Calculated properties

| formula | space group | theory | result |
|---|---|---|---|
| Fe2IrPd | P4/mmm | r²SCAN | elastic constant (C11) 351 GPa; elastic constant (C12) 76.6 GPa; elastic constant (C13) 182 GPa; elastic constant (C33) 276 GPa; elastic constant (C44) 129 GPa; elastic constant (C66) 70.9 GPa |
| CsGdSe2 | R-3m | r2SCAN+rVV10 | energy above hull 0.0 meV/atom; cohesive energy 4.63 eV/atom; density 5.70 g/cm³ |
| Na2MnCl6 | R-3 | r2SCAN+U+rVV10 | magnetic moment 0.33 μB per atom |
| C12H11FO4S | P-1 | r2SCAN+rVV10 shifted to the HSE06 gap | refractive index at long wavelengths 1.70; electronic permittivity 2.90; refractive index at 589 nm 1.74; birefringence at long wavelengths 0.262; birefringence at 589 nm 0.303; Abbe number 25 |
| CsGdMgS3 | Cmcm | r2SCAN+rVV10 | field gradient Vzz (Cs) 6.17 ×10²¹ V/m²; field gradient's asymmetry (Cs) 0.06; quadrupole coupling size (Cs) 0.511 MHz; highest NQR line (Cs) 0.110 MHz; field gradient Vzz (Gd) 9.60 ×10²¹ V/m²; field gradient's asymmetry (Gd) 0.58 |
| Ba4Ga2O7 | P2_1/c | r²SCAN | mean Bader charge (Ba) 1.56 e; mean Bader charge (Ga) 1.82 e; mean Bader charge (O) -1.41 e |
| Y8GaGe3Se4 | R-3m | r2SCAN+rVV10 | mean Bader charge (Y) 1.73 e; mean Bader charge (Ga) -1.81 e; mean Bader charge (Ge) -2.03 e; mean Bader charge (Se) -1.48 e |
| K3Hg4F12 | Im-3 | r²SCAN | reflectance (450 nm) 4 %; reflectance (550 nm) 4 %; reflectance (633 nm) 2 %; reflectance (650 nm) 2 % |